Simulation summary

| Formula | Space group | Case | Functional | b* component in CIE L*a*b* color space | Chroma C* | Solar absorptance α_s (flat surface) [%] | Visible light transmission (VLT) at 10 nm film thickness [%] | Photon-energy span of the hyperbolic band [eV] | Polarization contrast in reflectance at 633 nm [points] |
|---|---|---|---|---|---|---|---|---|---|
| BaSb2Te | P4/mmm | wavelength: 633, thickness: 10 | GGA-PBEsol | 7 | 7 | 26 | 30 | 0.00 | 8 |